DFT results

Calculations on a single gallium impurity atom in Co2S6Ta9 [No. 189] with r²SCAN (remark: it replaces Co; with a chemical potential of -0.43 eV for the replaced atom) yield an enthalpy of solution from the pure element of -0.31 eV.

With r²SCAN, we obtain for a dilute Ta solute in Mn2Al3 [P4132] (remark: it replaces Al; with a chemical potential of -0.16 eV for the replaced atom) an enthalpy of solution from the pure element of -0.07 eV.